Crystal, Symmetry, Method, Remark, Result
Rb2TiVS4, Fddd, HSE06 hybrid DFT, -, computed direct gap Eg^dir 1.82 eV
As4Cl7Hg6Ti, Pa-3, r2SCAN+rVV10, -, computed direct gap Eg^dir 0.45 eV; computed band gap in the presence of spin-orbit coupling 0.43 eV
Cl8In2TlU, P2/m, HSE06 hybrid DFT, -, computed direct gap Eg^dir 1.21 eV
BiCl6Tm, C2, r2SCAN+rVV10, 4f levels left out, computed direct gap Eg^dir 4.49 eV
OsCl4, Cmmm, HSE06 hybrid DFT, -, computed direct gap Eg^dir 2.09 eV
Np2O2S, P-3m1, HSE06 hybrid DFT, -, computed direct gap Eg^dir 2.09 eV
AuCsS, Cmcm, HSE06 hybrid DFT, -, computed direct gap Eg^dir 2.97 eV; computed band gap in the presence of spin-orbit coupling 2.58 eV; computed min. direct gap (incl. SOC) 2.82 eV
MnO8P2W, P21/m, HSE06 hybrid DFT, -, computed direct gap Eg^dir 1.89 eV
Cs2VOF4·H2O, C2/c, HSE06 hybrid DFT, -, computed direct gap Eg^dir 4.18 eV
GeO4Th, I41/amd, HSE06 hybrid DFT, -, computed direct gap Eg^dir 6.00 eV; computed band gap in the presence of spin-orbit coupling 5.73 eV; computed min. direct gap (incl. SOC) 5.77 eV
P6Pr2Sr3U, C2/m, HSE06 hybrid DFT, 4f levels left out, computed direct gap Eg^dir 1.24 eV; computed band gap in the presence of spin-orbit coupling 1.08 eV; computed min. direct gap (incl. SOC) 1.13 eV
MnNpO6Ra2, Fm-3m, HSE06 hybrid DFT, -, computed direct gap Eg^dir 2.67 eV
CsKNi(CN)4, C2/c, HSE06 hybrid DFT, -, computed direct gap Eg^dir 5.20 eV; computed band gap in the presence of spin-orbit coupling 5.16 eV
CrN4Y2, P21/m, r2SCAN meta-GGA, -, computed direct gap Eg^dir 1.56 eV
KSSbSe, C2, HSE06 hybrid DFT, -, computed direct gap Eg^dir 2.00 eV; computed band gap in the presence of spin-orbit coupling 1.87 eV; computed min. direct gap (incl. SOC) 1.90 eV
I2Pb2Po, R-3m, HSE06 hybrid DFT, -, computed direct gap Eg^dir 1.71 eV; computed band gap in the presence of spin-orbit coupling 0.53 eV; computed min. direct gap (incl. SOC) 0.53 eV
LiTlSnF4, P21/m, HSE06 hybrid DFT, -, computed direct gap Eg^dir 3.85 eV; computed band gap in the presence of spin-orbit coupling 3.70 eV; computed min. direct gap (incl. SOC) 3.83 eV
LiLu2IrO6, P21/c, r2SCAN meta-GGA, -, computed direct gap Eg^dir 0.30 eV
HfS8Zr3, R-3m, HSE06 hybrid DFT, -, computed direct gap Eg^dir 1.66 eV; computed band gap in the presence of spin-orbit coupling 1.60 eV; computed min. direct gap (incl. SOC) 1.62 eV
Ni2S3, R-3, HSE06 hybrid DFT, -, computed direct gap Eg^dir 0.46 eV
CuMoC2O4NH5, P-1, HSE06 hybrid DFT, -, computed direct gap Eg^dir 3.64 eV
Li3Fe2(AsO4)3, P21/c, r2SCAN+U, -, computed direct gap Eg^dir 2.99 eV
BiInNi2O6, R3, HSE06 hybrid DFT, -, computed direct gap Eg^dir 1.61 eV; computed band gap in the presence of spin-orbit coupling 1.47 eV
IrO5Sr2, Pnma, HSE06 hybrid DFT, -, computed direct gap Eg^dir 2.00 eV